r²SCAN+U predicts that GaF3 (space group R-3c) has a theoretical density of 4.56 g/cm3. Measurements on it find a density of 4.47 g/cm³ (298 K). r²SCAN+rVV10 gives tetragonal KAg2PS4 (space group I-42m, tetragonal) a theoretical density of 3.89 g/cm3, an E_hull (compound itself excluded from the hull) of -22 meV per atom and a cohesive energy of the solid of 3.48 eV/atom. r²SCAN+rVV10 gives half-Heusler PrNiBi a theoretical density of 9.41 g/cm3 and an E_hull (compound itself excluded from the hull) of 83 meV per atom. r²SCAN predicts that cubic IrBe2Al (space group Fm-3m, cubic) has a theoretical density of 8.99 g/cm3, a cohesive energy of the solid of 5.01 eV/atom and a DOS at the Fermi level of 0.33 per eV per atom. r²SCAN+rVV10 gives monoclinic BaHg2O2 (space group C2/m, monoclinic) a theoretical density of 8.65 g/cm3, an E_hull (compound itself excluded from the hull) of 34 meV per atom and a cohesive energy of the solid of 3.28 eV/atom. r²SCAN gives orthorhombic Ba2CaBr6 (space group Immm, orthorhombic) a theoretical density of 4.11 g/cm3, an E_hull (compound itself excluded from the hull) of 48 meV per atom and a cohesive energy of the solid of 3.99 eV/atom. r²SCAN predicts that rhombohedral ScGaO3 (space group R3c, rhombohedral) has a theoretical density of 5.10 g/cm3 and a cohesive energy of the solid of 5.99 eV/atom. PBEsol predicts that trigonal SrThAu2Ge2 (space group P-3m1, trigonal) has a theoretical density of 10.24 g/cm3 and a DOS at the Fermi level of 0.22 per eV per atom. r²SCAN gives monoclinic K2Si4O9 (space group C2, monoclinic) a theoretical density of 2.31 g/cm3, an E_hull (compound itself excluded from the hull) of 20 meV per atom and a cohesive energy of the solid of 5.90 eV/atom. In experiments on K2Si4O9 (phase not stated), the density is 2.335 g/cm³. r²SCAN+rVV10 gives orthorhombic HfTe5 (space group Cmcm, orthorhombic) a theoretical density of 6.72 g/cm3, an E_hull (compound itself excluded from the hull) of -13 meV per atom, a cohesive energy of the solid of 3.70 eV/atom and a DOS at the Fermi level of 0.03 per eV per atom. When it is measured, the density is 6.806 g/cm³ (298 K, pycnometry). r²SCAN predicts that Na4Mg5Se5Cl4 (space group Pmn21) has a theoretical density of 2.64 g/cm3, an E_hull (compound itself excluded from the hull) of 48 meV per atom and a cohesive energy of the solid of 3.41 eV/atom. rev-vdW-DF2 gives tetragonal TlPb2S2F (space group I4/mmm, tetragonal) a theoretical density of 7.65 g/cm3. r²SCAN predicts that trigonal Cs2Rb2HgO2 (space group P3m1, trigonal) has a theoretical density of 4.93 g/cm3, an E_hull (compound itself excluded from the hull) of 58 meV per atom and a cohesive energy of the solid of 2.19 eV/atom. r²SCAN predicts that tetragonal La2Th (space group I4/mmm, tetragonal) has a theoretical density of 7.99 g/cm3, a cohesive energy of the solid of 4.61 eV/atom and a DOS at the Fermi level of 0.98 per eV per atom. r²SCAN gives orthorhombic Sc3RhC4 (space group Immm, orthorhombic) a theoretical density of 5.12 g/cm3, an E_hull (compound itself excluded from the hull) of -23 meV per atom, a cohesive energy of the solid of 6.61 eV/atom and a DOS at the Fermi level of 0.31 per eV per atom. r²SCAN gives YIrC2 (space group Amm2) a theoretical density of 9.34 g/cm3, an E_hull (compound itself excluded from the hull) of 96 meV per atom, a cohesive energy of the solid of 7.00 eV/atom and a DOS at the Fermi level of 0.23 per eV per atom.